DFT results

4H-SiC/SiO₂ heterostructure formed on the polar faces, interstitial C (charge +1; spin moment 1 μB; 6.8 Å into the 4H-SiC from the interface at the Si face (0001) of 4H-SiC; nearest its centre are C at 0.0 Å, C at 1.3 Å and Si at 1.8 Å) in a stack by PBEsol on HSE06 geometries (remark: atoms' shifts narrowly missed their lab check; one small model of the interface) => initial-state Si 2p binding-energy shift caused by the defect (mean over 2 atoms 3.1 Å from the defect's centre) 0.37 eV, initial-state C 1s binding-energy shift caused by the defect (mean over 3 atoms 3.1 Å from the defect's centre) 0.57 eV, initial-state C 1s binding-energy shift caused by the defect (one atom 3.2 Å from the defect's centre) 0.61 eV, initial-state Si 2p binding-energy shift caused by the defect (one atom 3.4 Å from the defect's centre) 0.41 eV
HfO₂/SiO₂ on strained Si₀.₅Ge₀.₅(001) with the in-plane lattice constant of Si, Si dangling bond (backed by one Ge, one O and one Si) with added OH (charge 0; 0.2 Å into the amorphous SiO2 from the Si0.5Ge0.5/SiO2 interface at the channel's upper face; nearest its centre are O at 0.5 Å, H at 1.0 Å and Si at 1.3 Å) in a stack by PBEsol on HSE06 geometries (remark: atoms' shifts narrowly missed their lab check; one small model of the interface; the alloy is an ordered stand-in) => initial-state Si 2p binding-energy shift caused by the defect (one atom 1.3 Å from the defect's centre) 0.35 eV, initial-state O 1s binding-energy shift caused by the defect (one atom 2.4 Å from the defect's centre) 0.04 eV, initial-state O 1s binding-energy shift caused by the defect (one atom 2.7 Å from the defect's centre) -0.05 eV, initial-state O 1s binding-energy shift caused by the defect (one atom 2.8 Å from the defect's centre) 0.25 eV, initial-state Ge 2p binding-energy shift caused by the defect (one atom 2.9 Å from the defect's centre) -0.05 eV, initial-state Si 2p binding-energy shift caused by the defect (one atom 3.1 Å from the defect's centre) -0.09 eV
SiO₂/Si(001), Si dangling bond (backed by three Si, a model of the Pb1 centre) with P in place of the Si (charge 0; 0.6 Å into the Si from the interface; nearest its centre are P at 0.0 Å, Si at 2.3 Å and Si at 2.3 Å) in a stack by PBEsol on HSE06 geometries (remark: atoms' shifts narrowly missed their lab check; one small model of the interface) => initial-state Si 2p binding-energy shift caused by the defect (one atom 3.7 Å from the defect's centre) -0.06 eV, initial-state Si 2p binding-energy shift caused by the defect (mean over 2 atoms 3.8 Å from the defect's centre) -0.03 eV, initial-state Si 2p binding-energy shift caused by the defect (mean over 3 atoms 3.9 Å from the defect's centre) 0.04 eV, initial-state Si 2p binding-energy shift caused by the defect (one atom 4.0 Å from the defect's centre) 0.05 eV